Task: estimate the r²SCAN result for monoclinic Os2Ac5O12 (C2/m).
Answer: mean Bader charge (Ac) 2.27 e, mean Bader charge (Os) 2.04 e and mean Bader charge (O) -1.28 e

Task: estimate the r²SCAN result for L12 Al3Ho.
Answer: mean Bader charge (Ho) 1.09 e and mean Bader charge (Al) -0.36 e

Q: What does r2SCAN+rVV10 give for monoclinic SbS6IF6 (P2/c)?
A: The mean Bader charge (Sb) is 3.40 e, the mean Bader charge (S) is 0.11 e, the mean Bader charge (I) is 0.29 e and the mean Bader charge (F) is -0.73 e.

Q: What does r²SCAN give for monoclinic Ga2SrP2 (P2_1/c)?
A: The mean Bader charge (Sr) is 1.49 e, the mean Bader charge (Ga) is 0.55 e and the mean Bader charge (P) is -1.29 e.

Task: estimate the r²SCAN result for NbSbO4 (Pna21).
Answer: mean Bader charge (Nb) 2.88 e, mean Bader charge (Sb) 2.04 e and mean Bader charge (O) -1.23 e

Q: What does r²SCAN give for hexagonal Ba7Cl2F12 (P-6)?
A: The mean Bader charge (Ba) is 1.70 e, the mean Bader charge (Cl) is -0.82 e and the mean Bader charge (F) is -0.85 e.

Task: estimate the r2SCAN+U result for monoclinic ordered Rb0.5Na0.5PuI4 (P2/m).
Answer: mean Bader charge (Rb) 0.83 e, mean Bader charge (Na) 0.88 e, mean Bader charge (Pu) 1.82 e and mean Bader charge (I) -0.67 e

Task: estimate the r²SCAN result for monoclinic ordered Hf0.5Zr2.5C2 (C2/m).
Answer: mean Bader charge (Hf) 1.98 e, mean Bader charge (Zr) 1.36 e and mean Bader charge (C) -2.19 e

Q: What does r²SCAN give for Mg2GaAl9 (P4/mmm)?
A: The mean Bader charge (Mg) is 1.55 e, the mean Bader charge (Ga) is -0.75 e and the mean Bader charge (Al) is -0.26 e.

Q: What does r²SCAN give for monoclinic Ni4Y (C2/m)?
A: The mean Bader charge (Y) is 1.65 e and the mean Bader charge (Ni) is -0.41 e.

Task: estimate the r2SCAN+rVV10 result for triclinic C4H6N2O7SSr (P-1).
Answer: mean Bader charge (Sr) 1.71 e, mean Bader charge (C) 1.18 e, mean Bader charge (O) -1.28 e, mean Bader charge (N) -1.35 e, mean Bader charge (H) 0.63 e and mean Bader charge (S) 1.44 e

Task: estimate the r²SCAN result for orthorhombic Mo7Ta (Pmmm).
Answer: mean Bader charge (Ta) 0.63 e and mean Bader charge (Mo) -0.09 e

Task: estimate the r²SCAN result for tetragonal Ir2V2La (I4/mmm).
Answer: mean Bader charge (La) 1.53 e, mean Bader charge (V) 1.07 e and mean Bader charge (Ir) -1.83 e

Q: What does r2SCAN+rVV10 give for monoclinic C12H21NO3S (P2_1)?
A: The mean Bader charge (C) is 0.15 e, the mean Bader charge (H) is 0.08 e, the mean Bader charge (O) is -1.28 e, the mean Bader charge (N) is -1.40 e and the mean Bader charge (S) is 1.74 e.

Q: What does r²SCAN give for SmOs2B2 (Fddd)?
A: The mean Bader charge (Sm) is 1.67 e, the mean Bader charge (Os) is -0.58 e and the mean Bader charge (B) is -0.25 e.

Q: What does r²SCAN give for orthorhombic ordered Nb3In0.75Al0.25 (Pmmm)?
A: The mean Bader charge (Nb) is 0.21 e, the mean Bader charge (In) is -0.81 e and the mean Bader charge (Al) is -0.05 e.